Calculated properties

formula, case, functional, remark, result
terminal O atom attached to only one Al near the a-Al2O3/monolayer MoS2 heterointerface, 0.3 Å into the amorphous Al2O3 from interface 2, HSE06+D3(BJ), one site in one model; a metastable level; includes a wider rearrangement of the stack; the carrier is trapped on other atoms nearby; this method missed its lab check, ε(+1/0) − E_VBM (monolayer MoS2) 1.78 eV
an S vacancy near the interface of amorphous SiO2 on monolayer MoS2, "1.5 Å into the monolayer MoS2 from interface 2, at a site bonded to 3 Mo", r2SCAN+rVV10, one site in one model; one charge is only metastable; a nearby site is lower; the defect moves or rebonds away from this site; not converged with the cell's size; a broken-symmetry spin state; the same calculation in HSE06 missed its lab check, ε(-1/-2) − E_VBM (monolayer MoS2) 1.81 eV
Mo vacancy near the interface of h-BN on monolayer MoS2, "3.1 Å into the monolayer MoS2 from interface 2, at a site bonded to 6 S", TASK, one site in one model; the carrier is trapped on other atoms nearby; not converged with the cell's size; a broken-symmetry spin state; the same calculation in HSE06 missed its lab check, ε(0/-1) − E_VBM (monolayer MoS2) 0.76 eV; ε(-1/-2) − E_VBM (monolayer MoS2) 1.50 eV
O vacancy near the interface of amorphous HfO2 on one-layer MoS2, "4.2 Å into the amorphous HfO2 from interface 1, at a site bonded to 3 Hf", TASK, one site in one model; one charge is only metastable; a lower structure may be missing; the same calculation in HSE06 missed its lab check, ε(+2/+1) − E_VBM (monolayer MoS2) 2.75 eV; ε(+2/0) − E_VBM (monolayer MoS2) 2.74 eV